| Crystal | Symmetry | System | Functional | Remark | Result | measured |
|---|---|---|---|---|---|---|
| RbCu2Cl2I | P21/m | - | SevenNet-l3i5 (machine-learned potential) | doubtful: it relaxed to a cell whose proportions differ from the given one's by over 8% | V/N 28.9 Å³ per atom | - |
| GaGeHf4 | P4/mbm | 2 + 2 superlattice | PET-MAD-S 1.6 (machine-learned potential) | - | incompressibility 111 GPa | - |
| CoPb2 | I4/mcm | - | GGA-PBEsol | - | density of electronic states g(E) within roughly 0.4 eV on either side of the Fermi level 0.907 states/eV per atom; highest zone-center phonon frequency of the computed cell 159.9 1/cm | - |
| Pt10CdIn | Cmmm | 2 + 2 superlattice | r²SCAN | - | density ρ 18.97 g cm⁻³; average nearest-neighbor distance 2.789 Å; cell parameter a 4.017 Å; b lattice parameter 12.04 Å; lattice parameter c 15.77 Å; average distance from In to its 12 nearest neighbors 2.827 Å | - |
| FeNi2Pd | P4/mmm | - | EAM (force field) | - | elastic stiffness coefficient c44 82.06 GPa; Poisson's ratio (Hill) 0.340; longitudinal wave velocity of the polycrystalline aggregate 4.774 km/s; transverse wave speed c_T in a polycrystalline solid 2.349 km/s; θ_D from elastic constants 340.6 K | - |
| VSi2 | I4/mmm | - | RPA@r2SCAN | - | formation energy per atom -0.32 eV atom⁻¹ | VSi2 (hexagonal, P6222): formation enthalpy -125.6 kJ/mol |
| CaMgGeSiN4 | P1 | 2 + 2 superlattice | HSE06+BSE | - | n(589 nm) with excitonic effects 2.328 | - |
| TaCoIr | Pmmm | 1 + 1 superlattice | r²SCAN | - | density ρ 17.08 g cm⁻³; average nearest-neighbor distance 2.640 Å; cell parameter a 3.774 Å; b lattice parameter 3.779 Å; lattice parameter c 11.78 Å; average distance from Ir to its 12 nearest neighbors 2.703 Å | - |
| GeSSe | Pc | 1 + 1 superlattice | vdW-DF-cx | - | hole conductivity effective mass (directional harmonic mean) 0.555 m0 | - |
| CoSe | - | 2D slab, two layers, turned 180°, Se over Co | EV93 | - | electron work function 3.95 eV | - |
| CaGe2N2Sr | P4mm | 1 + 1 superlattice | optB88-vdW | - | incompressibility 68 GPa | - |
| PdTaV | P21/m | 2 + 2 superlattice | AM05 | - | density of electronic states g(E) within roughly 0.4 eV on either side of the Fermi level 0.920 states/eV per atom | - |
| NiRhTa2 | Pmm2 | 3 + 3 superlattice | r²SCAN | - | formation energy per atom -0.29 eV atom⁻¹ | - |
| In3GaSe2S2 | Pm | - | HSE | - | theoretical band-gap energy 1.59 eV | - |
| CrFeInY2 | Pmmm | 1 + 1 superlattice | r²SCAN | - | V/N 21.2 Å³ per atom | - |
| InSeH | Pm | - | r2SCAN+D3(BJ) | - | hole conductivity effective mass (directional harmonic mean) 2.380 m0 | - |